Calculated properties

| formula | case | theory | remark | Pd 3d5/2 core-level binding energy relative to E_F (calibrated against one experimental peak) [eV] | Pd 3d5/2 chemical shift referenced to the substrate's own Pd 3d5/2 line [eV] |
|---|---|---|---|---|---|
| clean (111) surface of palladium | surface Pd atom (bonded to H and 9 Pd; level with the adsorbate-free surface's top heavy atom; one of 6 alike) beside reacted GeH4 (split into GeH (on Pd) and 3 × H (on Pd)), adsorbed at an areal density of 0.95/nm² | RPBE ΔSCF on r2SCAN+rVV10 geometries | its lab check passed, but had no case like this; other products may be lower | 335.08 | -0.01 |